[GGA-PBEsol] β-niobium hemicarbide in P-31m, No. 162, Na on the Nb site (NaNb), 1 in 18: substitutional energy = 4.29 eV
[LDA] Al3GaP2As2 in P-1: hole effective mass (harmonic mean over directions) = 0.343 m0